First-principles data

SiO2(101) (α-cristobalite, single SiOH: 4.9 nm⁻²), surface O atom (bonded to Si, and to Al of the adsorbate; 0.3 Å below the adsorbate-free surface's top heavy atom) beside the adsorbed product of the step O-AlMe(OiPr)* + H → O-Al(OiPr)* + CH4 (earlier: AlMe2(OiPr) monomer binds at O-H and loses Me as CH4), areal coverage of 0.61 per square nanometer / PBEsol ΔSCF on r2SCAN+rVV10 geometries (remark: its lab check passed, but had no case like this; the product may have lower forms) / core-level O 1s binding energy (from the vacuum level of the adsorbate-free surface, calibrated to one measured line): 536.82 eV / core-level O 1s binding-energy shift (relative to the substrate's own line): -1.12 eV
hydroxylated α-Al2O3(0001) termination with 15.3 μ-OH/nm², surface O atom (bonded to H and 2 Al, and to Al of the adsorbate; donating 2 H bonds to O; 0.1 Å above the adsorbate-free surface's top heavy atom) beside intact adsorbed AlMe2Cl, areal coverage of 0.73 per square nanometer / PBEsol ΔSCF on r2SCAN+rVV10 geometries (remark: its lab check passed, but had no case like this) / core-level O 1s binding energy (from the vacuum level of the adsorbate-free surface, calibrated to one measured line): 536.40 eV / core-level O 1s binding-energy shift (relative to the substrate's own line): 2.06 eV
(-111)-oriented monoclinic HfO2 after surface hydroxylation (2.3 × 10¹⁴ terminal and 2.3 × 10¹⁴ bridging OH groups/cm²), surface O atom (bonded to 2 Hf, and to C of the adsorbate; 0.7 Å below the adsorbate-free surface's top heavy atom) beside intact adsorbed Mo(CO)6, areal coverage of 0.76 per square nanometer / r2SCAN ΔSCF on r2SCAN+rVV10 geometries (remark: its lab check passed, but had no case like this; a bond of the surface opens) / core-level O 1s binding energy (from the vacuum level of the adsorbate-free surface, calibrated to one measured line): 536.69 eV / core-level O 1s binding-energy shift (relative to the substrate's own line): 1.49 eV / initial-state part of the O 1s shift (relative to the substrate's own line): 1.02 eV / final-state (screening) part of the O 1s shift (relative to the substrate's own line): 0.47 eV
hydroxylated monoclinic ZrO2(-111), with 4.5 bridging OH per nm², surface O atom (bonded to H and Zr, and to Hf of the adsorbate; 0.9 Å above the adsorbate-free surface's top heavy atom) beside intact adsorbed HfCl4, coverage 0.75 per nm² / r2SCAN ΔSCF on r2SCAN+rVV10 geometries (remark: its lab check passed, but had no case like this; a bond of the surface opens) / core-level O 1s binding energy (from the vacuum level of the adsorbate-free surface, calibrated to one measured line): 536.56 eV / core-level O 1s binding-energy shift (relative to the substrate's own line): 1.90 eV / initial-state part of the O 1s shift (relative to the substrate's own line): 0.76 eV / final-state (screening) part of the O 1s shift (relative to the substrate's own line): 1.14 eV
bare GaAs(110), O atom (bonded to C, and to Ga of the surface; accepting an H bond from O) of intact adsorbed acetylacetone (enol), coverage 0.74 per nm² / HSE06 ΔSCF on r2SCAN+rVV10 geometries (remark: its lab check passed, but had no case like this; less sure, as electrons probably drifted into a level that the hole pulls down) / core-level O 1s binding energy (from the vacuum level of the adsorbate-free surface, calibrated to one measured line): 537.47 eV
amorphous InGaZnO4 with 6.9 OH per nm², surface O atom (bonded to Ga and In, and to Al of the adsorbate; 1.2 Å below the adsorbate-free surface's top heavy atom) beside the adsorbed product of the step O-H* + AlMe3 → O-AlMe2* + CH4, coverage 0.86 per nm² / r2SCAN ΔSCF on r2SCAN+rVV10 geometries (remark: its lab check passed, but had no case like this; one small patch, and a learned potential made the glass; the surface is metastable, as it has a lower form; the product may have lower forms) / core-level O 1s binding energy (from the vacuum level of the adsorbate-free surface, calibrated to one measured line): 535.31 eV / core-level O 1s binding-energy shift (relative to the substrate's own line): 0.76 eV / initial-state part of the O 1s shift (relative to the substrate's own line): 0.06 eV / final-state (screening) part of the O 1s shift (relative to the substrate's own line): 0.70 eV